Calculated properties

| crystal | space group | theory | result |
|---|---|---|---|
| orthorhombic Sr4CrTaO8 | No. 65 | r2SCAN+U | net magnetization 0.0 μB/atom |
| monoclinic Hf2ZrTaN4 | No. 10 | r2SCAN | shortest Hf–N distance 2.22 Å; shortest Ta–N distance 2.26 Å; shortest Zr–N distance 2.28 Å |